DFT results

r2SCAN0 gives BiCu₃S₃ in P2₁2₁2₁ a calculated band-gap energy of 2.63 eV. Experimentally, it has an optical gap of 1.4 eV (direct forbidden Tauc fit, optical absorption).